DFT results

RuAl in Pm-3m, yttrium diffusing by the vacancy mechanism, substitutional on the Al site, paired with an Al vacancy, chemical potentials limited by the elemental phases or spontaneous vacancy formation, competing compounds neglected by optB86b-vdW on r2SCAN geometries (remark: the same calculation in r2SCAN missed its lab check; a structure wasn't relaxed in its final electronic state; an upper bound; the vacancy wasn't relaxed in its final electronic state; diffusion in real samples may be far faster) -> activation energy of diffusion with equilibrium vacancies (Ru-rich) 5.23 eV, activation energy of diffusion with equilibrium vacancies (Al-rich) 6.49 eV
beta-Ga2O3, phosphorus substituting for oxygen (P(O)), on O bonded to 3 Ga at 1.87 Å on average, magnetization 1 μB per cell at charge +2 and 0 μB per cell at charge +1, not the lowest-energy form at charge +2 by DFT (r2SCAN) (remark: one charge is never the lowest (negative U); this method missed its lab check) -> transition level above valence band (+2/+1) 0.35 eV, transition level below conduction band (+2/+1) 2.67 eV